Simulation summary

Task: estimate the DFT-LDA result for a 2D slab of rhombohedral ordered Hf₀.₇₅Ti₀.₂₅Se₂ (R3̄m, no. 166) (1 layer).
Answer: IP 5.56 eV

Q: What does DFT-LDA give for the (112̄0) face of trigonal KMnSbI₆ (P312, no. 149) (15.1 Å film)?
A: The IP is 6.06 eV.

Task: estimate the rev-vdW-DF2 result for a 2D slab of monoclinic ruthenium diselenide (C2/m, no. 12) (1 layer).
Answer: IP 5.02 eV

Q: What does PBEsol+U give for the (110) face of monoclinic TiGeO₄ (C2/m, no. 12) (3.5 Å film)?
A: The IP is 7.48 eV.